DFT results

1. the aqueous cleavage of the Zr-O bond of Zr(OSiH3)2(OH)-OSiH3 (a cluster model of a silicate of Zr) by HF2⁻, 3 further explicit waters, etchant at 1 mol/L, a path on which the metal first binds the new group: LC-ωPBE-D3(BJ)/SMD//B3LYP-D4 (remark: this method missed its lab check; includes the metal's uptake of water; the metal may hold too few waters; forms with a further bridge, which can be much lower, were left out) Gibbs energy of the reactant complex relative to the separated reactants (25 °C) -31.1 kJ/mol, Gibbs energy of the first transition state relative to the separated reactants (Zr-F forms and Zr-O breaks, 25 °C) 23.2 kJ/mol, Gibbs energy of the first intermediate relative to the separated reactants (with the bond whole and a new group other than water on the metal, 25 °C) -70.4 kJ/mol, Gibbs energy of the second transition state relative to the separated reactants (Zr-F forms and Zr-O breaks, 25 °C) -21.4 kJ/mol, Gibbs energy of the second intermediate relative to the separated reactants (with the bond whole and a new group other than water on the metal, 25 °C) -94.9 kJ/mol, Gibbs energy of the third transition state relative to the separated reactants (H transfer, 25 °C) -60.3 kJ/mol
2. aqueous Si(NH2)3-OSiH3 + H3PO4 + H3O⁺ reaction (Si–O cleavage, silicon oxynitride cluster model), microsolvated by 3 additional H2O, c(preassociated etchant) = 1 mol/L, associative path: PBE0-D3(BJ)/SMD//B3LYP-D4 (remark: this method missed its lab check) Gibbs energy of the reactant complex relative to the separated reactants (25 °C) -35.3 kJ/mol, Gibbs energy of the first transition state relative to the separated reactants (Si-O forms, 25 °C) -12.8 kJ/mol, Gibbs energy of the first intermediate relative to the separated reactants (adduct, 25 °C) -105.4 kJ/mol, Gibbs energy of the second transition state relative to the separated reactants (2 H transfers, 25 °C) -83.9 kJ/mol, Gibbs energy of the second intermediate relative to the separated reactants (adduct, 25 °C) -90.5 kJ/mol, Gibbs energy of the third transition state relative to the separated reactants (Si-O forms and H transfer, 25 °C) -73.0 kJ/mol
3. reaction of NH2OH, via its O atom, with the ZrO2 cluster model Zr(OH)3-OZr(OH)3 that breaks the Zr–O bond in aqueous solution, 3 additional explicit waters, etchant concentration 1 mol/L, via initial coordination of the entering group to the metal: r2SCAN-D4/SMD//B3LYP-D4 (remark: this method missed its lab check; includes the metal's uptake of water; the metal may hold too few waters; forms with a further bridge, which can be much lower, were left out) Gibbs energy of the reactant complex relative to the separated reactants (25 °C) -58.5 kJ/mol, Gibbs energy of the intermediate relative to the separated reactants (with the bond whole and a new group other than water on the metal, 25 °C) -94.4 kJ/mol, Gibbs energy of the second transition state relative to the separated reactants (Zr-O breaks, 25 °C) -46.4 kJ/mol, Gibbs energy of the product complex relative to the separated reactants (25 °C) -75.3 kJ/mol
4. aqueous-phase H2O2 oxidation of the SiH(SiH3)2-SiH3 cluster model of Si at its Si-Si bond, with 4 extra water molecules treated explicitly, 1 mol L⁻¹ etchant, oxidation via a multistep mechanism: ωB97M-V/C-PCM//B3LYP-D4 (remark: this method missed its lab check) Gibbs energy of the reactant complex relative to the separated reactants (25 °C) 38.0 kJ/mol, Gibbs energy of the intermediate relative to the separated reactants (with the bond whole, 25 °C) 107.4 kJ/mol, Gibbs energy of the second transition state relative to the separated reactants (Si-O forms, Si-Si breaks, O-O breaks and 2 H transfers, 25 °C) 144.7 kJ/mol, Gibbs energy of the product complex relative to the separated reactants (25 °C) -448.9 kJ/mol
5. the aqueous cleavage of the Si-O bond of Si(CH3)2(OH)-OSiH3 (a cluster model of a low-k organosilicate) by H2PO4⁻, 3 further explicit waters, etchant at 1 mol/L, associative path: ωB97M-V/SMD//B3LYP-D4 (remark: this method missed its lab check) Gibbs energy of the reactant complex relative to the separated reactants (25 °C) 12.4 kJ/mol, Gibbs energy of the first intermediate relative to the separated reactants (adduct, 25 °C) 92.4 kJ/mol, Gibbs energy of the second transition state relative to the separated reactants (H transfer, 25 °C) 98.8 kJ/mol, Gibbs energy of the second intermediate relative to the separated reactants (adduct, 25 °C) 68.6 kJ/mol, Gibbs energy of the third transition state relative to the separated reactants (Si-O breaks, 25 °C) 96.5 kJ/mol, Gibbs energy of the product complex relative to the separated reactants (25 °C) 20.6 kJ/mol
6. Ge–N hydrolysis step in wet etching of surface-oxidized germanium nitride by pure water (GeF3-NH2 cluster), associative reaction in pure water with 3 more waters included explicitly: ωB97M-V/SMD//B3LYP-D4 (remark: this method missed its lab check) Gibbs energy of the reactant complex relative to the separated reactants (25 °C) 27.1 kJ/mol, Gibbs energy of the first intermediate relative to the separated reactants (adduct, 25 °C) -18.9 kJ/mol, Gibbs energy of the second transition state relative to the separated reactants (H transfer, 25 °C) -14.4 kJ/mol, Gibbs energy of the second intermediate relative to the separated reactants (adduct, 25 °C) -21.7 kJ/mol, Gibbs energy of the third transition state relative to the separated reactants (2 H transfers, 25 °C) -16.5 kJ/mol, Gibbs energy of the third intermediate relative to the separated reactants (adduct, 25 °C) -53.4 kJ/mol
7. SiF3-BH3⁻ Si-B bond cleaved by OH⁻ in water (cluster model of boron-doped silicon), 3 added explicit waters, c(etchant) = 1 mol/L, along the associative path: PBE0-D3(BJ)/SMD//B3LYP-D4 (remark: this method missed its lab check; continuum solvation is poor at so high a charge) Gibbs energy of the reactant complex relative to the separated reactants (25 °C) 40.5 kJ/mol, Gibbs energy of the first transition state relative to the separated reactants (Si-O forms, 25 °C) 70.6 kJ/mol, Gibbs energy of the first intermediate relative to the separated reactants (adduct, 25 °C) 34.2 kJ/mol, Gibbs energy of the second transition state relative to the separated reactants (H transfer, 25 °C) 112.7 kJ/mol, Gibbs energy of the second intermediate relative to the separated reactants (adduct, 25 °C) 24.9 kJ/mol, Gibbs energy of the third transition state relative to the separated reactants (H transfer, 25 °C) 23.9 kJ/mol
8. Ti–O bond cleavage by H3PO4 in the titanium silicate cluster model Ti(OSiH3)2(OH)-OSiH3 in aqueous solution, 3 additional explicit waters, etchant concentration 1 mol/L, via initial coordination of the entering group to the metal: r2SCAN-D4/SMD//B3LYP-D4 (remark: this method missed its lab check; includes the metal's uptake of water; the metal may hold too few waters; forms with a further bridge, which can be much lower, were left out) Gibbs energy of the reactant complex relative to the separated reactants (25 °C) -7.3 kJ/mol, Gibbs energy of the first transition state relative to the separated reactants (Ti-O forms, 25 °C) 23.0 kJ/mol, Gibbs energy of the first intermediate relative to the separated reactants (with the bond whole and a new group other than water on the metal, 25 °C) -32.0 kJ/mol, Gibbs energy of the second intermediate relative to the separated reactants (with the bond whole and a new group other than water on the metal, 25 °C) -11.2 kJ/mol, Gibbs energy of the product complex relative to the separated reactants (25 °C) -6.4 kJ/mol
9. F⁻-induced Si–O bond scission in the SiO2 model cluster Si(OSiH3)(OH)2-OSiH3 in water, 6 added explicit waters, c(etchant) = 1 mol/L, along the associative path: r2SCAN-D4/SMD//B3LYP-D4 (remark: this method missed its lab check) Gibbs energy of the reactant complex relative to the separated reactants (25 °C) -2.1 kJ/mol, Gibbs energy of the first transition state relative to the separated reactants (Si-F forms, 25 °C) 23.4 kJ/mol, Gibbs energy of the intermediate relative to the separated reactants (adduct, 25 °C) 11.9 kJ/mol, Gibbs energy of the second transition state relative to the separated reactants (Si-O breaks, 25 °C) 50.1 kJ/mol, Gibbs energy of the product complex relative to the separated reactants (25 °C) 9.5 kJ/mol
10. reaction SiF3-OZr(OH)3 + HF (aqueous Si–O cleavage, Zr silicate cluster model), 3 added explicit waters, c(etchant) = 1 mol/L, along the associative path: PBE0-D3(BJ)/SMD//B3LYP-D4 (remark: this method missed its lab check; includes the metal's uptake of water; the metal may hold too few waters; forms with a further bridge, which can be much lower, were left out) Gibbs energy of the reactant complex relative to the separated reactants (25 °C) -32.3 kJ/mol, Gibbs energy of the first transition state relative to the separated reactants (Si-F forms, 25 °C) -15.3 kJ/mol, Gibbs energy of the first intermediate relative to the separated reactants (adduct, 25 °C) -40.5 kJ/mol, Gibbs energy of the second transition state relative to the separated reactants (2 H transfers, 25 °C) -1.2 kJ/mol, Gibbs energy of the second intermediate relative to the separated reactants (adduct, 25 °C) -23.1 kJ/mol, Gibbs energy of the third transition state relative to the separated reactants (Si-O forms, 25 °C) -6.9 kJ/mol
11. aqueous Si-Si bond oxidation by H2O2 with added HF in the Si(SiH3)3-SiH3 cluster used to model silicon, extra explicit H2O: 3, etchant: 1 M and preassociated, oxidation: multistep: ωB97M-V/C-PCM//B3LYP-D4 (remark: this method missed its lab check) Gibbs energy of the reactant complex relative to the separated reactants (25 °C) 32.6 kJ/mol, Gibbs energy of the first transition state relative to the separated reactants (Si-F forms and 2 H transfers, 25 °C) 91.3 kJ/mol, Gibbs energy of the first intermediate relative to the separated reactants (with the bond whole, 25 °C) 91.8 kJ/mol, Gibbs energy of the second transition state relative to the separated reactants (Si-Si breaks, 25 °C) 99.8 kJ/mol, Gibbs energy of the second intermediate relative to the separated reactants (with the bond broken and nothing in its place, 25 °C) 92.5 kJ/mol, Gibbs energy of the third transition state relative to the separated reactants (Si-O forms, O-O breaks and H transfer, 25 °C) 132.8 kJ/mol
12. oxidation of the Si-H bond of Si(OSiH3)(SiH3)2-H by H2O2 in aqueous NH3-containing solution, Si(OSiH3)(SiH3)2-H modelling native SiOx on Si, extra explicit H2O: 3, etchant: 1 M and preassociated, oxidation: multistep: PBE0-D3(BJ)/SMD//B3LYP-D4 (remark: this method missed its lab check) Gibbs energy of the reactant complex relative to the separated reactants (25 °C) 26.5 kJ/mol, Gibbs energy of the first transition state relative to the separated reactants (Si-O forms and H transfer, 25 °C) 34.8 kJ/mol, Gibbs energy of the intermediate relative to the separated reactants (adduct, 25 °C) 31.3 kJ/mol, Gibbs energy of the second transition state relative to the separated reactants (H-O forms, Si-H breaks, O-O breaks and H transfer, 25 °C) 65.8 kJ/mol, Gibbs energy of the product complex relative to the separated reactants (25 °C) -418.3 kJ/mol
13. water-induced rupture of the Ge–Ge bond in the model germanium cluster GeH(GeH3)2-GeH3 with the aid of H3PO4 in aqueous medium, 1 M etchant, +3 explicit H2O, direct reaction, no adduct formed: ωB97M-V/SMD//B3LYP-D4 (remark: this method missed its lab check) Gibbs energy of the reactant complex relative to the separated reactants (25 °C) 22.7 kJ/mol, Gibbs energy of the intermediate relative to the separated reactants (with the bond broken and a new group on the center, 25 °C) 167.7 kJ/mol, Gibbs energy of the product complex relative to the separated reactants (25 °C) 45.9 kJ/mol
14. Si-Ge bond oxidation by H2O2 + HCl in water (SiGe, cluster model Si(OH)3-GeH3), extra explicit H2O: 3, etchant: 1 M and preassociated, oxidation: multistep: ωB97M-V/SMD//B3LYP-D4 (remark: this method missed its lab check) Gibbs energy of the reactant complex relative to the separated reactants (25 °C) 12.8 kJ/mol, Gibbs energy of the first transition state relative to the separated reactants (Si-O forms and 2 H transfers, 25 °C) 57.5 kJ/mol, Gibbs energy of the intermediate relative to the separated reactants (adduct, 25 °C) 51.7 kJ/mol, Gibbs energy of the second transition state relative to the separated reactants (Ge-O forms, Si-Ge breaks, O-O breaks and H transfer, 25 °C) 94.3 kJ/mol, Gibbs energy of the product complex relative to the separated reactants (25 °C) -471.2 kJ/mol
15. Si-C bond oxidation by H2SO5(aq) (low-k organosilicate, cluster model Si(OH)2F-CH3), extra explicit H2O: 3, etchant: 1 M and preassociated, oxidation: multistep: ωB97M-V/C-PCM//B3LYP-D4 (remark: this method missed its lab check) Gibbs energy of the reactant complex relative to the separated reactants (25 °C) 15.1 kJ/mol, Gibbs energy of the intermediate relative to the separated reactants (adduct, 25 °C) 64.5 kJ/mol, Gibbs energy of the product complex relative to the separated reactants (25 °C) -317.9 kJ/mol
16. acid hydrolysis of the Hf–N bond by aqueous H3O⁺ in the Hf(OH)3-NH2 cluster model of an oxidized hafnium nitride surface, 3 additional explicit water molecules, 1 M etchant, hydrolysis: PBE0-D3(BJ)/SMD//B3LYP-D4 (remark: this method missed its lab check; includes the metal's uptake of water; the metal may hold too few waters) Gibbs energy of the reactant complex relative to the separated reactants (25 °C) -121.7 kJ/mol, Gibbs energy of the transition state relative to the separated reactants (Hf-N breaks, 25 °C) -71.5 kJ/mol, Gibbs energy of the product complex relative to the separated reactants (25 °C) -134.2 kJ/mol
17. aqueous cleavage of the Si-H bond of Si-H on the dimer of a nine-atom cage cut from Si(100) and capped with H (a cluster model of silicon) by F⁻, 3 added explicit waters, c(etchant) = 1 mol/L, along the associative path: r2SCAN-D4/SMD//B3LYP-D4 (remark: this method missed its lab check) Gibbs energy of the reactant complex relative to the separated reactants (25 °C) 33.5 kJ/mol, Gibbs energy of the first transition state relative to the separated reactants (Si-F forms, 25 °C) 70.7 kJ/mol, Gibbs energy of the intermediate relative to the separated reactants (adduct, 25 °C) 53.6 kJ/mol, Gibbs energy of the second transition state relative to the separated reactants (Si-H breaks and H transfer, 25 °C) 116.6 kJ/mol
18. the aqueous cleavage of the Si-C bond of SiF3-CH2NH2 (a cluster model of a low-k film, as made or after a plasma) by acid hydrolysis with H3O⁺, 3 further explicit waters, etchant at 1 mol/L, associative path: ωB97M-V/C-PCM//B3LYP-D4 (remark: this method missed its lab check) Gibbs energy of the reactant complex relative to the separated reactants (25 °C) -20.5 kJ/mol, Gibbs energy of the first transition state relative to the separated reactants (2 Si-O bonds form, 25 °C) 2.4 kJ/mol, Gibbs energy of the intermediate relative to the separated reactants (adduct, 25 °C) -35.3 kJ/mol, Gibbs energy of the second transition state relative to the separated reactants (Si-C breaks and H transfer, 25 °C) 85.9 kJ/mol, Gibbs energy of the product complex relative to the separated reactants (25 °C) -138.1 kJ/mol
19. Si–Si bond rupture in aqueous medium with HF2⁻ as the etching species (silicon represented by the cluster SiH(SiH3)2–SiH3), 1 additional explicit water molecule(s), etchant 1 mol/L, associative pathway: LC-ωPBE-D3(BJ)/SMD//B3LYP-D4 (remark: this method missed its lab check; with so few waters the separated reactants lie too high, so the etchant seems too reactive) Gibbs energy of the reactant complex relative to the separated reactants (25 °C) 36.3 kJ/mol, Gibbs energy of the first transition state relative to the separated reactants (Si-F forms, 25 °C) 79.0 kJ/mol, Gibbs energy of the first intermediate relative to the separated reactants (adduct, 25 °C) 75.9 kJ/mol, Gibbs energy of the second intermediate relative to the separated reactants (with the bond broken and a new group on the center, 25 °C) 117.5 kJ/mol, Gibbs energy of the product complex relative to the separated reactants (25 °C) -31.9 kJ/mol
20. aqueous-phase Si–Cl bond cleavage by H2O in a Si(SiH3)3–Cl cluster representing silicon after halogen etching, microsolvated with 1 extra H2O, in neat H2O, adduct-free direct route: PBE0-D3(BJ)/SMD//B3LYP-D4 (remark: this method missed its lab check) Gibbs energy of the reactant complex relative to the separated reactants (25 °C) 24.4 kJ/mol, Gibbs energy of the product complex relative to the separated reactants (25 °C) 32.1 kJ/mol
21. H2O2/F⁻ oxidation of the Si-H bond in the SiGe cluster model SiH(GeH3)2-H, in water, extra explicit H2O: 3, etchant: 1 M and preassociated, oxidation: multistep: r2SCAN-D4/SMD//B3LYP-D4 (remark: this method missed its lab check) Gibbs energy of the reactant complex relative to the separated reactants (25 °C) 22.6 kJ/mol, Gibbs energy of the first transition state relative to the separated reactants (Si-O forms and 2 H transfers, 25 °C) 70.3 kJ/mol, Gibbs energy of the intermediate relative to the separated reactants (adduct, 25 °C) 63.5 kJ/mol, Gibbs energy of the second transition state relative to the separated reactants (H-O forms, Si-H breaks, O-O breaks and H transfer, 25 °C) 80.1 kJ/mol, Gibbs energy of the product complex relative to the separated reactants (25 °C) -388.5 kJ/mol
22. aqueous reaction of the HF2⁻ ion with ZrF3-NH2 (a model cluster for the oxidised surface of zirconium nitride) that breaks the Zr–N bond, 3 additional explicit waters, etchant concentration 1 mol/L, via initial coordination of the entering group to the metal: ωB97M-V/SMD//B3LYP-D4 (remark: this method missed its lab check; includes the metal's uptake of water; the metal may hold too few waters) Gibbs energy of the reactant complex relative to the separated reactants (25 °C) -141.1 kJ/mol, Gibbs energy of the first transition state relative to the separated reactants (Zr-F forms and H transfer, 25 °C) -118.5 kJ/mol, Gibbs energy of the first intermediate relative to the separated reactants (with the bond whole and a new group other than water on the metal, 25 °C) -173.7 kJ/mol, Gibbs energy of the second transition state relative to the separated reactants (Zr-F forms, 25 °C) -151.6 kJ/mol, Gibbs energy of the second intermediate relative to the separated reactants (with the bond whole and a new group other than water on the metal, 25 °C) -210.7 kJ/mol, Gibbs energy of the third transition state relative to the separated reactants (Zr-N breaks, 25 °C) -167.9 kJ/mol
23. the aqueous cleavage of the Si-H bond of SiH-H on an edge of a ten-atom cage cut from silicon and capped with H, as on a (100) face (a cluster model of silicon) by HF2⁻ with NH4⁺, 3 further explicit waters, etchant at 1 mol/L, its parts already together, associative path: PBE0-D3(BJ)/SMD//B3LYP-D4 (remark: this method missed its lab check) Gibbs energy of the reactant complex relative to the separated reactants (25 °C) 32.3 kJ/mol, Gibbs energy of the first transition state relative to the separated reactants (Si-F forms and 2 H transfers, 25 °C) 75.9 kJ/mol, Gibbs energy of the intermediate relative to the separated reactants (adduct, 25 °C) 60.8 kJ/mol, Gibbs energy of the second transition state relative to the separated reactants (Si-H breaks and H transfer, 25 °C) 85.0 kJ/mol, Gibbs energy of the product complex relative to the separated reactants (25 °C) -7.4 kJ/mol
24. Si(OH)3-Si(SiH3)2GeH3/F⁻ etch reaction (SiGe cluster model, Si-Si bond breaking, aqueous), 3 added explicit waters, c(etchant) = 1 mol/L, along the associative path: PBE0-D3(BJ)/SMD//B3LYP-D4 (remark: this method missed its lab check) Gibbs energy of the reactant complex relative to the separated reactants (25 °C) 8.6 kJ/mol, Gibbs energy of the first transition state relative to the separated reactants (Si-F forms, 25 °C) 43.9 kJ/mol, Gibbs energy of the first intermediate relative to the separated reactants (adduct, 25 °C) 28.3 kJ/mol, Gibbs energy of the second transition state relative to the separated reactants (Si-Si breaks, 25 °C) 31.7 kJ/mol, Gibbs energy of the second intermediate relative to the separated reactants (with the bond broken and a new group on the center, 25 °C) -8.4 kJ/mol, Gibbs energy of the third transition state relative to the separated reactants (H transfer, 25 °C) 6.3 kJ/mol